{"compound": "cubic Ir", "space_group": "Fm-3m", "system": "Ag solute atom at the (111) surface, unreconstructed, with the B step (close-packed, with a triangular microfacet), on the vicinal (332) surface with terraces 12.5 Å wide, one Ag per 8.1 Å of step, with Ag in place of a top-layer Ir atom at the step's foot", "method": "DFT-PBEsol", "remark": "converged only to about 0.04 eV", "work-function shift Δφ with respect to the clean surface [eV]": 0.03}
{"compound": "H adatom on Ru(10-15) already carrying 7.4 CH3 species/nm²", "system": "1.35 nm² cell", "method": "optB88-vdW//rev-vdW-DF2", "remark": "the same calculation in rev-vdW-DF2 missed its lab check on clean surfaces", "energy of formation from H2(g) [eV]": -0.36, "E_ads − E_ads(clean surface), positive if weaker [eV]": 0.25}
{"compound": "near-interface Si dangling bond (back bonds: 2 Si, 1 O) in Al2O3 on Si(001)", "system": "0.6 Å into the Si from interface 2, the lower (001) face of Si against Al2O3, total charge 0, reaction: Si-H + H′2 → Si-H′ + HH′", "method": "HISS", "remark": "one path at one site in one model; the same calculation in HSE06 missed its lab check", "forward energy barrier [eV]": 2.24, "E_a,rev [eV]": 2.25, "reaction energy ΔE_r (E_FS − E_IS) [eV]": -0.01}
{"compound": "InAl3As4", "space_group": "P-43m", "system": "interstitial Ti, an ordered alloy", "method": "DFT-HSE06", "remark": "a lower state may be missing; this method missed its lab check on levels", "FWHM at 300 K of the luminescence from electron capture by a centre of charge +2 [eV]": 0.22}
{"compound": "reaction of Ti(CH3O)Br3 with CH3OH to form Ti(CH3O)2Br2 and HBr in the gas phase", "method": "r²SCAN-D4//ωB97X-D3(BJ)", "remark": "the same calculation in ωB97M-V missed its lab check on transition metals' reaction enthalpies", "enthalpy of reaction at 298 K [kJ mol⁻¹]": -1.2}
{"compound": "bimolecular gas-phase exchange SiHCl(CH3)2 + Al(CH3)3 → SiH(CH3)3 + Al(CH3)2Cl", "method": "ωB97M-V//ωB97X-D3(BJ)", "remark": "not checked against measurements", "enthalpy of the singlet transition state relative to the separated reactants at 298 K [kJ mol⁻¹]": 75.4}
{"compound": "anatase TiO2", "system": "titanium-site yttrium paired with hydrogen at an interstitial site, charge +1, spin 1/2, about Cs symmetry, nucleus: O with 2 Ti at 2.13 Å and 1 Y at 2.34 Å, with the most spin", "method": "DFT-HSE06", "remark": "a lower, rearranged state exists", "local p-channel spin population (PAW-sphere projection) [electrons]": 0.710}
{"compound": "amorphous InGaZnO_x (In/Ga/Zn molar ratio 4/2/3)", "system": "O atom (bonded to 2 In and 2 Zn; 3.92 Å from the defect) at interstitial H (charge -1; as H on metal; nearest metals Zn at 1.6 Å, In at 2.0 Å, Zn at 2.7 Å, Zn at 2.8 Å and Zn at 3.1 Å)", "method": "LAK on r²SCAN geometries", "remark": "such values missed their lab check; a learned potential made the glass; usually not the lowest form at this charge; includes a lasting rearrangement of the glass", "NQCC C_Q for ¹⁷O [MHz]": -2.17}
{"compound": "hafnon (HfSiO4)", "system": "silicon-site aluminum paired with silicon-site phosphorus, charge 0, atom: O with 1 P at 1.55 Å and 2 Hf at 2.20 to 2.36 Å, 1.5 Å from the defect", "method": "DFT-r2SCAN", "net Bader charge on O in the ground state [e]": -1.48, "shift in the QTAIM atomic charge of O from its value in the defect-free crystal [e]": 0.00}
{"compound": "clean mixed-dimer GaP(001)-(2×4) surface", "system": "neutral Si atom on Ga's site, 2.36 nm² cell", "method": "r²SCAN+rVV10", "remark": "the reference's carrier lies at the surface, so it depends on that one's depth", "mean bond distance from Si in the top atomic layer to neighbouring host atoms [Å]": 2.41, "mean length of the Si atom's bonds to the host (in the second atomic layer (a fourfold site next to one cation)) [Å]": 2.39, "mean length of the Si atom's bonds to the host (in the second atomic layer (a fourfold site next to two cations)) [Å]": 2.43, "mean length of the Si atom's bonds to the host (in the second atomic layer (a threefold site next to one cation)) [Å]": 2.39, "⟨d(Si–host)⟩, layer 4 [Å]": 2.25, "d_avg of the Si–host bonds with Si in atomic layer 6 [Å]": 2.27}
{"compound": "gaseous Co(tBu-dad)", "system": "name: (1,4-di-tert-butyl-1,4-diazabutadiene)cobalt", "method": "binary-encounter-Bethe (BEB) theory on Hartree-Fock orbitals with an ωB97M-V threshold", "remark": "not checked against measurements; its ionization threshold is unsure; Hartree-Fock's electronic state differs from DFT's, so it's rougher; a ground state's spin is unsure", "8 eV total electron ionisation (EI) cross-section [Å²]": 1.58, "10 eV total electron ionisation (EI) cross-section [Å²]": 2.65, "12 eV total electron ionisation (EI) cross-section [Å²]": 3.62, "15 eV total electron ionisation (EI) cross-section [Å²]": 5.97}
{"compound": "HfO2, tetragonal, S.G. P42/nmc, cation sites 6.25% Sr and 12.5% Nb", "system": "stress-free, one quasi-random Hf26Nb4Sr2O64 cell", "method": "r²SCAN+rVV10", "remark": "the tetragonal cell is distorted, and is tetragonal only on average", "mean Nb charge state from Bader partitioning, positive for electron loss [e]": 2.86, "mean Hf charge state from Bader partitioning, positive for electron loss [e]": 2.73, "mean Sr charge state from Bader partitioning, positive for electron loss [e]": 1.60, "mean O charge state from Bader partitioning, positive for electron loss [e]": -1.34}
{"compound": "clean (010) surface of β-Ga2O3", "system": "C atom (in C6H18HfN3; bonded to 3 H and N; 2.4 Å above the adsorbate-free surface's top heavy atom) of the adsorbed product of the step Hf(NMe2)4 → Hf(NMe2)3* + NMe2*, coverage 0.73 per nm²", "method": "HSE06 ΔSCF on r²SCAN+rVV10 geometries", "remark": "its lab check passed, but had no case like this; the surface is metastable, as it has a lower form; the product may have lower forms", "BE(C 1s) relative to E_vac of the surface prior to adsorption (single-line experimental calibration) [eV]": 291.24}
{"compound": "a-InGaZnO4 model prepared by cooling at 3 K/ps", "system": "O atom (bonded to 1 In and 3 Zn; to 1 In and 4 Zn without the defect; 2.75 Å from the defect) at an O vacancy holding one H (charge -1; as H on metal; the missing O was bonded to 2 In and 1 Zn; nearest metals In at 1.8 Å, In at 1.9 Å, Zn at 2.2 Å, Ga at 3.3 Å and Zn at 3.5 Å)", "method": "DFT-r2SCAN", "remark": "not checked against measurements; a learned potential made the glass; it may ionize in a larger cell; metals trap two of the electrons, and in HSE06 such forms are almost never as stable as charge +1; without the cell's charged background, about 0.2 eV higher per unit of positive charge; with the core hole its sign may differ", "initial-state O 1s core-level binding energy shift relative to the O average in the defect-free film [eV]": -0.24, "O 1s binding energy shift in the initial-state approximation, relative to the same atom without the defect [eV]": -0.47}
{"compound": "SiHCl3 on MnP-type RhSi(011) (axes b < a < c), Si termination, precovered with 7.6 Cl per nm²", "system": "1.58 nm² cell", "method": "optB88-vdW//rev-vdW-DF2", "remark": "the same calculation in rev-vdW-DF2 missed its lab check on clean surfaces; it binds differently on the clean surface", "E_ads − E_ads(clean surface), positive if weaker [eV]": 0.12}
{"compound": "hexagonal Ti5Si3", "space_group": "P6_3/mcm", "system": "boron diffusing interstitially, at the highest saddle for diffusion along [001], B next to 3 Ti and 1 Si", "method": "DFT-r2SCAN", "remark": "rough, from a coarse k-mesh", "relaxation volume ΔV_rel [Å3]": 8.2}
{"compound": "zircon-type ZrSiO4", "system": "gold at an interstitial site, in the lowest form on its migration path", "method": "DFT-PBEsol", "remark": "a rival form or path lies close; not checked against measurements", "relaxation volume at charge -1, Fermi level at the top of the valence band [Å3]": 14.0, "relaxation volume of the defect with charge -1, electron chemical potential at the CBM [Å3]": 9.9}
{"compound": "surface reaction HCOO_ads → HCO_ads + O_ads on single-crystal Rh(100)", "method": "optB88-vdW//rev-vdW-DF2", "remark": "not checked against measurements", "energy change of the surface reaction, each species adsorbed on its own [eV]": 0.06}
{"compound": "α-quartz SiO2", "space_group": "P3221", "system": "Ga on Si's site next to interstitial Cu, charge +1, spin 1/2, about C1 symmetry, nucleus: Cu with 4 O at 1.85 to 2.37 Å, part of the defect and with the most spin", "method": "DD-PBE0 on HSE06 geometries", "remark": "transition-metal guests' couplings missed their lab check; the orbital term is left out, and may be large", "⁶³Cu anisotropic hyperfine constant b (A∥ = a + 2b) [MHz]": -293}
{"compound": "rhombohedral Bi2Se3", "space_group": "R-3m", "system": "cobalt at an interstitial site", "method": "r²SCAN+rVV10 with HSE06 band edges", "remark": "a lower state may be missing; spin-orbit coupling matters here, and is left out; less sure for a partly filled d or f shell; this method missed its lab check", "(2+/+) thermodynamic transition level above the valence band edge [eV]": 0.58, "(2+/+) thermodynamic transition level below the conduction band edge [eV]": 0.23}
{"compound": "In2O3 with an amorphous structure", "system": "O atom (neighbours In at 2.08 Å (which has 5 O), In at 2.12 Å (3 O), In at 2.15 Å (6 O); 2.79 Å from the defect) at an O vacancy (charge 0; the missing O was bonded to 3 In; nearest metals In at 1.8 Å, In at 2.0 Å, In at 2.6 Å, In at 3.5 Å and In at 3.8 Å), 1 eV broadening, energy scale calibrated to ZnO's measured peak", "method": "r²SCAN with a full core hole", "remark": "such values missed their lab check; a learned potential made the glass; the structure isn't a minimum in HSE06", "oxygen K-edge XAS onset (0.25 Mb cross-section threshold) [eV]": 530.87, "spectral centroid E_c of the oxygen K-edge absorption in the range 528 to 548 eV [eV]": 538.01, "energy of the 1st of 2 peaks in the oxygen K-edge X-ray absorption spectrum [eV]": 532.9, "O K-edge XAS peak position (peak 2 of 2) [eV]": 537.1}
{"compound": "gaseous Zr(MeCp)(OMe)", "system": "name: methoxo(methylcyclopentadienyl)zirconium", "method": "G0W0@ωB97X-D3(BJ)//ωB97X-D3(BJ)", "remark": "not checked against measurements", "ionization energy of occupied level 1, counted from the highest, degenerate levels grouped [eV]": 5.7, "ionization energy of occupied level 2, counted from the highest, degenerate levels grouped [eV]": 6.1, "ionization energy of occupied level 3, counted from the highest, degenerate levels grouped [eV]": 8.7, "ionization energy of occupied level 4, counted from the highest, degenerate levels grouped [eV]": 8.8, "ionization energy of occupied level 5, counted from the highest, degenerate levels grouped [eV]": 10.3, "ionization energy of occupied level 6, counted from the highest, degenerate levels grouped [eV]": 12.6}
{"compound": "initially bare rutile GeO2(110), after adsorbing 3.7 HBr per nm²", "system": "removal of one surface atom as GeBr4(g), 1.07 nm² cell", "method": "rev-vdW-DF2//r²SCAN+rVV10", "remark": "not checked against measurements; an upper bound; sensitive to the slab's thickness", "E_removal (easiest site found, any ligands from the surface) [eV]": 3.88}
{"compound": "gaseous AlH(OEt)", "system": "name: ethoxohydridoaluminium", "method": "binary-encounter-Bethe (BEB) theory on G0W0 levels//ωB97X-D3(BJ)", "remark": "not checked against measurements", "8 eV total electron ionisation (EI) cross-section [Å²]": 0.00698, "10 eV total electron ionisation (EI) cross-section [Å²]": 0.350, "12 eV total electron ionisation (EI) cross-section [Å²]": 0.822, "15 eV total electron ionisation (EI) cross-section [Å²]": 2.12, "20 eV total electron ionisation (EI) cross-section [Å²]": 4.70, "30 eV total electron ionisation (EI) cross-section [Å²]": 8.22}
{"compound": "corundum (Al2O3)", "system": "oxygen-site nitrogen paired with a missing oxygen atom, charge 0, C1 symmetry, atom: the defect's N, with 4 Al as neighbours", "method": "DFT-r2SCAN", "Einstein frequency along the stiffest axis (all other atoms fixed) [cm^-1]": 846, "Einstein wavenumber along the intermediate principal axis (all other atoms fixed) [cm^-1]": 710, "Einstein wavenumber along the softest principal axis (all other atoms fixed) [cm^-1]": 560}
{"compound": "Au(001)/BaTiO3(001)/SrRuO3(001) capacitor, listed top to bottom, with SrO-ended SrRuO3 and tetragonal P4mm BaTiO3, in short circuit", "system": "17 cation planes thick, ending in TiO2, cubic perovskite SrRuO3 and fcc Au strained to fit the film, abrupt single-domain model, polarized away from the top interface, reached by spontaneous reversal from the opposite polarity, at the interface that the polarization points toward", "method": "r²SCAN+rVV10", "remark": "not checked against measurements", "Ti(film)–Sr(electrode) contacts per unit interface area [per nm²]": 25.4, "minimum d(Ti–Sr) across the interface (film Ti, electrode Sr) [Å]": 3.41, "average Ti(film)–Sr(electrode) contact distance [Å]": 3.41, "Ba(film)–Sr(electrode) contacts per unit interface area [per nm²]": 6.4, "minimum d(Ba–Sr) across the interface (film Ba, electrode Sr) [Å]": 3.99, "average Ba(film)–Sr(electrode) contact distance [Å]": 3.99}
{"compound": "an extra Co atom in amorphous SiO2 with one OH group to six Si", "system": "charge +3, Fermi level at mid-gap, mean over cells' lowest sites", "method": "HSE06 on r²SCAN geometries", "remark": "not checked against measurements; the glass is a bond-switching model; charge or spin leaves the guest in some cells; an electronic state is unsure", "solution energy relative to an isolated Co atom [eV]": 2.91}
{"compound": "In vacancy near the interface of Al2O3 on In-terminated InP(001)", "system": "6.5 Å into the InP from interface 1, the upper cation-terminated (001) face of InP against Al2O3, at a site bonded to 4 P, Fermi level at the VBM of InP, against tetragonal In", "method": "DFT-HSE06", "remark": "one site in one model; the defect moves or rebonds away from this site; a hybrid's energy for a metal is a doubtful reference; not checked against measurements", "defect formation energy E_f for q = 0 [eV]": 3.64, "defect formation energy E_f for q = -1 [eV]": 4.99}
{"compound": "amorphous solid Mo36Si54O10", "system": "melt-quenched, atoms at rest", "method": "PBEsol + Kubo-Greenwood", "remark": "the same calculation in r2SCAN missed its lab check on glasses; the true value may be far higher, owing to localization; glasses richer in Si come out far too low; its elements have begun to separate, so it may depend on the cell's size; a learned potential made the glass", "residual dc resistivity [μΩ-cm]": 318}
{"compound": "Sc-doped layered hexagonal ZnO with charge-compensating cation vacancies (Sc on 8.33%, vacancies on 4.17% of cation sites), layers held flat", "system": "stress-free, one quasi-random Zn42Sc4O48 cell", "method": "DFT (LDA)", "remark": "the same calculation in HSE06 missed its lab check", "calculated VBM–CBM gap (counting any defect levels) [eV]": 1.3}
{"compound": "cubic ordered In0.25Al0.75P", "space_group": "P-43m", "system": "phosphorus-site oxygen, an ordered alloy", "method": "DFT-HSE06", "O–Al nearest-neighbour bond length for charge +1 [Å]": 1.85, "off-center displacement of O (charge state +1) [Å]": 0.56, "O–Al nearest-neighbour bond length for charge -1 [Å]": 1.76, "off-center displacement of O (charge state -1) [Å]": 1.02}
{"compound": "gaseous ZrCl3(StBu)", "system": "name: (tert-butanethiolato)trichlorozirconium", "method": "G0W0@ωB97X-D3(BJ)//ωB97X-D3(BJ)", "remark": "not checked against measurements", "ionization energy of occupied level 1, counted from the highest, degenerate levels grouped [eV]": 9.6, "ionization energy of occupied level 2, counted from the highest, degenerate levels grouped [eV]": 10.4, "ionization energy of occupied level 3, counted from the highest, degenerate levels grouped [eV]": 11.7, "ionization energy of occupied level 4, counted from the highest, degenerate levels grouped [eV]": 11.8, "ionization energy of occupied level 5, counted from the highest, degenerate levels grouped [eV]": 12.0, "ionization energy of occupied level 6, counted from the highest, degenerate levels grouped [eV]": 12.3}